Zr4Co3Zn (Pmm2)
functional: r²SCAN
average Bader volume of Zr: 15.2 Å³
average Bader volume of Co: 18.8 Å³
average Bader volume of Zn: 18.9 Å³

CH3EuO7S (P4_3)
functional: r2SCAN+rVV10
average Bader volume of Eu: 14.7 Å³
average Bader volume of H: 3.0 Å³
average Bader volume of C: 6.3 Å³
average Bader volume of S: 3.3 Å³
average Bader volume of O: 14.7 Å³